compound; symmetry; system; theory; remark; result
Sc2AsSb; P63/mmc; neutral Li interstitial, 32-atom cell; r2SCAN+SOC; -; mean density of states in a window of roughly ±0.4 eV centred on EF 0.293 states/eV per atom
MgAg3ZnGa; P21/m; neutral Ga-on-Zn antisite, 36-atom cell; HSE; -; mean density of states in a window of roughly ±0.4 eV centred on EF 0.210 states/eV per atom
Zr5Ti3N8 (zirconium titanium nitride); P2/m, No. 10; neutral Ti-on-Zr antisite (site 3 of 3), 32-atom supercell, elemental reference states; r²SCAN; -; energy of formation 0.21 eV
PtAuGa2 intermetallic; P-3m1, No. 164; Cu replacing Au, substitution level 1/9; r²SCAN; -; energy of substitution 0.50 eV
IrAsTe (001); P21/c, No. 14; film thickness 6.2 Å; PET-OMAD-S (machine-learned potential); -; surface energy γ 0.83 J/m²
Sn5Ge7 (tin germanide); P2, No. 3; -; HSE; -; mean density of states in a window of roughly ±0.4 eV centred on EF 0.037 states/eV per atom
BaMg2Zn2Ge2 (barium magnesium zinc germanide); R-3m, No. 166; -; r²SCAN; -; "a 4.482 Å; lattice parameter c 26.31 Å; mass density 5.028 g/cc; average distance from each atom to its closest neighbor 2.789 Å; shortest interatomic distance 2.674 Å"
La2Pd2Au3 intermetallic; C2/m, No. 12; -; GGA-PBEsol; -; "mean density of states in a window of roughly ±0.2 eV centred on EF 0.443 states/eV per atom; polycrystalline shear modulus in the Voigt-Reuss-Hill approximation 29.06 GPa; E_VRH 80.18 GPa; Hill-averaged Poisson ratio 0.380; polycrystalline longitudinal sound velocity 3.493 km/s; polycrystalline shear wave velocity 1.538 km/s"
Al5NP3As; Imm2; -; DFT-LDA; doubtful: it includes the strain energy of another functional's geometry; E_form -0.66 eV per atom
HfZrTaS6 (hafnium zirconium tantalum sulfide); P3m1, No. 156; Bi replacing Ta, substitution level 1/4; rVV10; -; mean density of states in a window of roughly ±0.4 eV centred on EF 0.224 states/eV per atom
SnGa4O7; Pmn21; Al substituting for Sn, 1 in 4; r²SCAN; -; "theoretical widest DOS gap near the Fermi level EF 2.490 eV; theoretical gap between the highest occupied and lowest unoccupied levels 0.000 eV"
HfCuSi2; P4/nmm; (100) surface, 3.7 Å film; r2SCAN+SOC; -; mean density of states in a window of roughly ±0.2 eV centred on EF 0.326 states/eV per atom